DFT results

We ran r²SCAN on SiC (F$\bar{4}$3m) (under [110] uniaxial tensile stress) and found that its volume change (at 30% tensile strain) is 15.5 %, its volume change (at 32.5% tensile strain) is 15.9 %, its volume change (at 35% tensile strain) is 16.5 % and its volume change (at 37.5% tensile strain) is 17.3 %. When an ordered substitutional alloy with Ge occupying 1/8 of the Al sites in AlN (P6$_3$mc) (hexagonal wurtzite, P3m1-symmetric Al$_7$GeN$_8$ cell with no net charge, shear deformation in the (10$\bar{1}$0)[$\bar{1}$2$\bar{1}$0] system, otherwise stress-free) is calculated with r²SCAN (remark: run without spin, though a magnetic state lies lower at the highest stress), the volume change (at 1.4% shear strain) is -0.1 %, the volume change (at 2.4% shear strain) is -0.2 %, the volume change (at 3.5% shear strain) is -0.3 %, the volume change (at 7% shear strain) is -0.5 %, the volume change (at 10.5% shear strain) is -0.8 % and the volume change (at 14% shear strain) is -1.1 %.